DFT results

shorted metal-ferroelectric-metal structure of Pca2_1 Hf0.5Zr0.5O2(001) with Ta-terminated TaN(111) as top and bottom electrodes, 8 cation planes thick, ordered alloy, rock-salt TaN strained to fit the film, abrupt single-domain model, polarization counted from cubic fluorite, with 1/2 O added and 1/2 H added for each outermost cation at its top interface, polarized away from the top interface; PBEsol with a finer k-mesh on r²SCAN+rVV10 geometries (remark: not checked against measurements; an electrode reconstructed; an electrode reconstructed in the reference capacitor; includes any change in the interface's reconstruction); uncorrected OH incorporation energy at the interface, relative to the stoichiometric interface and to O2 and H2 at 0 K: -5.23 eV per OH added